First-principles data

gas-phase ion-pair formation e⁻ + HCOOMe → CH2OCHO⁺ + H⁻ + e⁻, parent molecule: methyl formate by r2SCAN-D4//ωB97X-D3(BJ) (remark: not checked against measurements) => 0 K thermochemical threshold energy 11.36 eV
gaseous IrF5I by ωB97X-D3(BJ) => permanent electric dipole moment (μ) 6.34 D
amorphous In-Zn oxide (In:Zn = 1:5), O atom (bonded to 3 In and 2 Zn at 2.04 to 2.40 Å), defect-free, quenched sample 2 by r2SCAN with semicore states (remark: such values missed their lab check; a learned potential made the glass) => oxygen-17 quadrupolar coupling C_Q 2.38 MHz
α-cristobalite SiO2(101) with 4.9 single silanols per nm², band of the antisymmetric Zr-Cl stretch of Cl bonded to Zr (one mode per cell) at the reacting site after the step Hf-O-H* + ZrCl4 → Hf-O-ZrCl3* + HCl (earlier: HfCl4 binds at O-H and loses Cl as HCl, then H2O replaces the grafted group's Cl with OH, releasing HCl (three times)), 1.6 nm² cell by PBEsol (remark: such values missed their lab check in r2SCAN+rVV10; the product may have lower forms) => band position (harmonic approximation) 408 cm^-1
a regular As-As bond near the interface of Al2O3 on As-terminated In0.5Ga0.5As(001), 1.2 Å into the In0.5Ga0.5As from interface 1, the upper As-terminated (001) face of In0.5Ga0.5As against Al2O3 by TASK (remark: one site in one model; one charge is only metastable; the same calculation in HSE06 missed its lab check) => (+2/+1) charge transition level above the VBM of In0.5Ga0.5As -0.32 eV, (+1/0) charge transition level above the VBM of In0.5Ga0.5As -0.20 eV
amorphous oxide of In and Ga in the atomic ratio 2:1, O atom (neighbours In at 2.08 Å (which has 5 O), In at 2.16 Å (5 O), In at 2.17 Å (7 O), In at 2.38 Å (7 O); 2.75 Å from the defect) at an O vacancy (charge +1; the missing O was bonded to 4 In; nearest metals In at 1.9 Å, In at 2.1 Å, In at 2.3 Å, In at 2.5 Å and Ga at 3.4 Å) by LAK on r2SCAN geometries (remark: a learned potential made the glass; it may ionize in a larger cell; this form is never the stable one in HSE06) => l = 0 component of the spin population in the atom's PAW augmentation sphere 0.004 electrons, p-orbital spin population in the atom's PAW sphere 0.036 electrons
wurtzite Ga0.75Sc0.25N alloyed with Al at 8.33% of the cation sites, cell and ions relaxed to zero stress, single Ga32Sc12Al4N48 SQS cell by r2SCAN (remark: not checked against measurements) => thickness coupling coefficient kt² 7.2 %
anatase titanium dioxide (I41/amd), vacancy–Al complex (V_O–Al_Ti), charge +2, spin 1/2, about C1 symmetry, nucleus: O with 3 Ti at 1.90 to 2.03 Å, 2.7 Å from the atom with the most spin by DD-PBE0 on HSE06 geometries (remark: the defect's images may have set the spin's place; the sign means little, as η is near 1) => CQ(¹⁷O) -1.03 MHz
the reaction cyclo[C(CHCH3)CHCHCHCH]* → cyclo[C(CHCH2)CHCHCHCH]* + H* on Ni(111) by r2SCAN+rVV10//rev-vdW-DF2 (remark: the same calculation in rev-vdW-DF2 missed its lab check) => transition-state energy relative to the adsorbed reactant 0.45 eV, saddle-point energy with respect to the gaseous reactant -2.55 eV
a parallel bilayer of SnS2 on HfS2 in AbC BcA stacking, sites lettered from the bottom, anions in capitals, strained to a common lattice by optB86b-vdW (remark: not checked against measurements) => calculated VBM–CBM gap 1.13 eV
O in-diffusion at Al-terminated RuAl(100), 1.4 O atoms/nm², from the lowest-energy site within 2.15 Å below the surface to the lowest-energy site at a depth of 2.15–4.3 Å by rev-vdW-DF2 (remark: not checked against measurements) => Ea (overall, without ZPE) 0.98 eV, zero-point energy correction to the barrier 0 eV, kinetic prefactor (300 °C) 5.7e+12 s⁻¹
P21/c monoclinic phase of Hf0.25Zr0.75O2 with Y dopants at 12.5% of cation sites and charge-neutralizing O vacancies at 3.12% of sites, cell and ions relaxed to zero stress, single Zr21Hf7Y4O62 SQS cell by PBEsol (remark: not checked against measurements) => min(apc, bpc, cpc) 5.167 Å, intermediate axis length of the pseudocubic unit cell 5.215 Å, longest cell edge in the pseudocubic setting 5.317 Å